DFT results

SrZn3Ga in I4mm, neutral O interstitial, 25-atom cell, from the pure elements
functional: MACE-MPA-0 (machine-learned potential)
energy of formation: -3.1 eV

ordered Ge0.75Si0.25C in Pm, Ga replacing Si, 1 out of 4
functional: DFT (r2SCAN)
energy of substitution: -0.2 eV

Zr3TaSe8 in R-3m, isolated sheet, layer count 1
functional: rVV10
DOS near E_F (about ±0.2 eV): 0.381 states/eV per atom

TaW2Mo2 in R-3m, (10-11) slab, 11.2 Å slab
functional: HISS
DOS near E_F (about ±0.2 eV): 0.487 states/eV per atom

L12 TaCo3 in Pm-3m, (311) slab, 5.4 Å slab
functional: optB88-vdW
remark: doubtful: it includes the strain energy of another functional's geometry
γ_surf: 3.3 J/m^2

LaPdAgSn2 in P4/nmm, (100) surface, 9.1 Å film
functional: DFT (PBEsol)
γ_surf: 1.1 J/m^2

NiAl4 in I4/mmm, (110) slab, 7.8 Å slab
functional: hybrid DFT (HSE06)
E_vac − E_F: 4.6 eV

Cs4IrS4 in C2/m
functional: DFT (r2SCAN)
remark: not the ground state
average volume per atom: 36 Å³ per atom

Rb2NaIrCl6 in P-3m1, (11-20) slab, 7.0 Å slab
functional: HSEsol
computed smallest direct gap: 3.773 eV

CaNi2O5 in Pmmn, (100) slab, 5.4 Å slab
functional: DFT (r2SCAN)
largest local magnetic moment (spin contribution): 0.734 μ_B

Ca2NiAuN in P4/mmm, neutral vacancy on the N sublattice, supercell of 30 atoms
functional: DFT (PBEsol)
DOS near E_F (about ±0.4 eV): 0.518 states/eV per atom
total spin magnetic moment of the cell: 0.015 μ_B
largest local magnetic moment (spin contribution): 0.003 μ_B

Y4Sb3Bi in Pm-3m, As replacing Bi, 1 out of 4
functional: rev-vdW-DF2
remark: doubtful: it includes the strain energy of another functional's geometry
energy of substitution: -1.2 eV

IrAsTe in P2_13, Sb replacing As, 1 out of 8
functional: hybrid DFT (HSE06)
computed largest E_g near the Fermi energy: 1.423 eV
computed HOMO-LUMO gap: 1.423 eV

AuBi2Sb in R-3m, (10-10) surface, 11.2 Å film
functional: SevenNet-l3i5 (machine-learned potential)
γ_surf: 0.4 J/m^2

Ti4CoZn3 in P4/mmm, (110) slab, 8.5 Å slab
functional: HSEsol
computed band gap: 0.0 eV

Ta2WCu, (110) surface slab, about 9 Å thick, with platinum in place of the outermost copper
functional: rev-vdW-DF2
E_vac − E_F: 5.1 eV

ScFe4P2 in P4_2/mnm
functional: DFT (r2SCAN)
total magnetic moment per atom: 1.0 μ_B/atom

La2Pt3Zn2 in P2_1/m, Au replacing Zn, 1 out of 8
functional: r2SCAN+D3(BJ)-ATM
energy of substitution: 0.2 eV

SrTiF6 in R-3m, (11-20) surface, 7.2 Å film
functional: DFT (LDA)
remark: doubtful: it includes the strain energy of another functional's geometry
γ_surf: 0.3 J/m^2

MgAg2GeTe4 in I-42m, (100) slab, 6.3 Å slab
functional: hybrid DFT (HSE06)
computed band gap: 2.2 eV

TaNbMnRu3 in I4/mmm
functional: PBEsol+DMFT
largest long-lived d-shell local moment in the paramagnetic state: 3.774 μ_B
maximum short-time (τ = 0) d-shell moment: 3.901 μ_B

RbCl2F in Cm, (010) slab, 6.9 Å slab
functional: hybrid DFT (HSE06)
computed smallest direct gap: 4.264 eV

Sr2TiMnSe6 in P-3m1
functional: hybrid DFT (HSE06)
DOS near E_F (about ±0.4 eV): 0.234 states/eV per atom
spin polarization P close to the Fermi level: 46.57 %
largest local magnetic moment (spin contribution): 3.570 μ_B

Hf6Co4SiGe5 in Cm
functional: DFT (r2SCAN)
density: 11.25 g cm⁻³
average nearest-neighbor distance: 2.469 Å
cell parameter a: 9.869 Å
lattice constant b: 3.881 Å
unit-cell parameter c: 13.09 Å
lattice parameter β (conventional cell): 91.47 °

1T-Ta2CS2
functional: DFT (LDA)
remark: doubtful: it includes the strain energy of another functional's geometry
formation energy from the elements: -1.1 eV per atom

BaPdAgSn2 in Cmme, Fe replacing Pd, 1 out of 6
functional: DFT (LDA)
DOS near E_F (about ±0.4 eV): 0.550 states/eV per atom
spin polarization P close to the Fermi level: -9.74 %
total spin magnetic moment of the cell: 2.035 μ_B
largest local magnetic moment (spin contribution): 2.050 μ_B

chalcopyrite-type CuPN2, Mo replacing P, 25% Mo substitution
functional: hybrid DFT (HSE06)
remark: doubtful: differences from other cells or methods may come from unequal k-meshes, smearings or other settings
largest local magnetic moment (spin contribution): 0.562 μ_B

ZrSn3O8 in I-42m
functional: DFT (PBEsol)
remark: doubtful: the cell and its end members may not have kept one structure
enthalpy of mixing ΔH_mix from the P42/nmc end members ZrO2 and SnO2: -5.383 meV/atom

K2TlAsCl6 in R3, Sr replacing K (site 1 of 2), 1 out of 6
functional: DD-RSH-CAM
total spin magnetic moment of the cell: 1 μ_B
largest local magnetic moment (spin contribution): 0.454 μ_B

Ti6CSb2 in Fm-3m, (101) surface, 19.1 Å film
functional: BEEF-vdW
E_vac − E_F: 4.1 eV

La4AsPSe2 in C2
functional: r2SCAN+SOC
DOS near E_F (about ±0.4 eV): 0.405 states/eV per atom

Ta5W3 in R32
functional: PET-OMAD-S (machine-learned potential)
formation energy from the elements: 0.0 eV per atom